AlZr6Mg [P4/mmm] | BLYP | density of states within about 0.4 eV of the Fermi energy: 0.999 states/eV per atom
GaB3N2P2 [Cm], neutral Ga-on-P antisite (next to 3 B), 32-atom simulation cell | r2SCAN+rVV10 | average nearest-neighbor outward relaxation at the defect site: 0.127 angstrom | maximum host-atom displacement Δr_max: 0.206 angstrom
Ni4PdCo2Fe [P-4m2], neutral Fe-on-Ni antisite (next to 4 Co, 4 Ni and 4 Pd), 32-atom simulation cell | DFT (r2SCAN) | average nearest-neighbor outward relaxation at the defect site: 0.010 angstrom | maximum host-atom displacement Δr_max: 0.021 angstrom
SnGe5 [Cmc21], (110) face, hydrogen-terminated film, 12.3 Å thick | DFT (LDA) (remark: doubtful: it includes the strain energy of another functional's geometry) | surface formation energy with respect to the bulk and H2 molecules: 0.362 J/m²
AlGa3BAs5 [Cm], (010) face, t_film = 3.9 Å | DFT (r2SCAN) | conduction band minimum below the vacuum level: 3.7 eV
NaHS [R3m], (11-20) surface, 15.5 Å film | hybrid DFT (HSE06) | surface energy σ: 0.2 J/m²
AlZn7 [P-6m2], neutral vacancy on the Zn sublattice (site 2 of 3), Zn-rich environment, 48 atoms per supercell | hybrid DFT (HSE06) (remark: doubtful: it includes the strain energy of another functional's geometry) | formation enthalpy: 0.4 eV
Sn2AlPd6 [P-62m], (10-10) face, t_film = 12.1 Å | DFT (r2SCAN) (remark: doubtful) | vacuum work function: 4.6 eV
Si2C [Cm], N replacing C (site 1 of 4), 1 of 12 replaced | DFT (r2SCAN) | density of states within about 0.4 eV of the Fermi energy: 0.136 states/eV per atom
TaHf2Mg3N6 [C2/m], neutral interstitial O atom, 36-atom simulation cell | DFT (PBEsol) | density of states within about 0.4 eV of the Fermi energy: 0.092 states/eV per atom
Zn2Au2Ca3Sb4 [P-3m1], neutral vacancy on the Ca sublattice (12-fold site), pure-element reservoirs, 44-atom supercell | DFT (PBEsol) (remark: doubtful) | formation enthalpy: 2.9 eV
Ga8Ni4Ca [C2/m], Pt replacing Ni, 1 of 8 replaced | DFT (r2SCAN) | lattice parameter along the a axis: 9.959 angstrom | lattice constant b: 8.554 angstrom | cell parameter along the c axis: 5.158 angstrom | mean distance between the dopant and its 10 nearest neighbours: 2.639 angstrom | relative change in volume per atom: 2.021 %
MoV2Si [Ama2] | DFT (PBEsol) | Debye temperature (elastic): 599.0 K
IrKS2, film, in (11-20) orientation,, film thickness ~11 Å, plane indexed on the ordered lattice, Cs replacing the outermost K atoms | sX-LDA | computed band-gap energy: 1.1 eV
AlGa5InAs7 [R3m], neutral vacancy on the Ga sublattice (site 1 of 5), 42-atom simulation cell | DFT (r2SCAN) (remark: doubtful: the moment doesn't fit the electron count, so bands are partly filled on this k-mesh) | computed energy of the lowest unoccupied state relative to the highest occupied state: 0.000 eV
InCuTe2 [I-42d], Sr replacing In, 1 of 8 replaced | vdW-DF-C09 (remark: doubtful: it includes the strain energy of another functional's geometry) | substitution energy: -1.5 eV